Calculated properties

1. Sn4P7N in R3: MACE-MPA-0 (machine-learned potential) G_Hill 26.73 GPa, VRH-averaged elastic modulus E 66.74 GPa, maximum zone-centre phonon frequency ω_max of the modelled cell 536.3 cm-1, Poisson's ratio νH in the Hill approximation 0.249, longitudinal acoustic velocity (polycrystalline average) 4.088 km s⁻¹, transverse acoustic velocity vT in polycrystalline form 2.365 km s⁻¹
2. Ti2Te3 (titanium telluride) in C2/m, #12, (010)-oriented surface, 3.7 Å film: r2SCAN+SOC electron affinity (EA) 4.62 eV
3. Cs4BeP2 (cesium beryllium phosphide) in R-3m, #166: DFT-HSE06 formation enthalpy -0.40 eV per atom
4. Sc2Ir3Ga intermetallic in P-3m1, #164, point defect Sn_Ga, 1 in 6: optB88-vdW (remark: doubtful: it includes the strain energy of another functional's geometry) substitutional energy 1.38 eV
5. Sr2LaTaO6 (strontium lanthanum tantalum oxide) in C2/m, #12: WC effective mass of electrons 0.74 m_e
6. Ga5PAs4 in Imm2: SevenNet-0 (machine-learned potential) (remark: without LO-TO splitting) highest Γ-point phonon frequency 327 cm-1
7. W2MoVTe8 (tungsten molybdenum vanadium telluride) in Pmm2, #25, point defect Nb_W (site 1 of 2), 1 in 4: r2SCAN+rVV10 density of states within about 0.4 eV of the Fermi energy 0.305 states/eV per atom, spin polarization near the Fermi level -24.00 %, total spin magnetic moment of the cell 2.945 μB, largest local magnetic moment (spin contribution) 1.414 μB
8. SiSn in I213, (001) surface, 10.7 Å film, hydrogen-capped: MGGAC IP 4.42 eV
9. CaCu2O4 (calcium copper oxide) in Pmna, #53, point defect P_O (site 1 of 2), 1 in 16: DFT-r2SCAN total spin magnetic moment of the cell 1 μB, largest local magnetic moment (spin contribution) 0.540 μB
10. InGaCrAlO6 in R3, #146: SevenNet-l3i5 (machine-learned potential) mean atomic volume 10.4 Å³ per atom
11. TaW2Mo intermetallic in Imm2, #44: EAM (force field) bulk modulus 260 GPa
12. triclinic Rb2Sb2SSe3 in P1, K-on-Rb substitution (next to 1 S and 5 Se), 1 of 8 replaced: DFT-HSE06 substitutional energy 0.00 eV